First-principles data

the EI fragmentation of gaseous Zn(OAc) to Zn⁺ (Zn(OAc) + e⁻ → Zn⁺ + OAc + 2e⁻) was studied in B2GP-PLYP-D3(BJ)//ωB97X-D3(BJ) (remark: not checked against measurements), where its reaction threshold energy from thermochemistry at 0 K equals 11.34 eV.